Calculated properties

| crystal | system | method | remark | result |
|---|---|---|---|---|
| Cl loss from Ta(CH3)2Cl2* to give Ta(CH3)2Cl* and Cl* on the N-terminated (10-11) facet of epsilon-TaN | - | r2SCAN+rVV10//rev-vdW-DF2 | this method puts whole depositions too far uphill | reaction energy at infinite separation of the adsorbed species -0.81 eV |
| N(CH3)2* dissociation into CH3NCH2* and H* on Si-terminated C54 TiSi2(111) with 8.8 Si adatoms per nm² | supercell area of 1.36 nm² | optB88-vdW//rev-vdW-DF2 | not checked against measurements | reaction energy at infinite separation of the adsorbed species 0.43 eV |
| the reaction H2O* + O* → 2 OH* on Co/Si-terminated CoSi(100) | - | r2SCAN+rVV10//rev-vdW-DF2 | not checked against measurements; the energy of spin polarization is rev-vdW-DF2's; the slab's lower magnetic state isn't used | reaction energy at infinite separation of the adsorbed species -0.67 eV |
| SiOCH model surface of methylated a-SiO2 (2.8 Si-CH3/nm², 1.4 OH/nm²) | reaction Ru(chd)(CO)3 → Ru(chd)(CO)2* + CO (Ru(chd)(CO)3 = tricarbonyl(1,3-cyclohexadiene)ruthenium), surface cell area 1.45 nm² | r2SCAN+rVV10 | not checked against measurements; one patch of a glass that a learned potential made; the slab may have a lower form | reaction energy to the adsorbed products, relative to the separated reactants 0.68 eV; reaction energy between isolated reactants and isolated products 1.00 eV; reaction energy for desorption of the gaseous product 0.33 eV |